Calculated properties

1. NbMo2 (Fmmm), (100) surface, 7.9 Å film: RPBE density of states within about 0.2 eV of the Fermi energy 1.026 states/eV per atom
2. Ru (ruthenium) (#225): DFT-PBEsol density of states within about 0.2 eV of the Fermi energy 1.053 states/eV per atom, average band velocity magnitude at EF 6.916 10⁵ m/s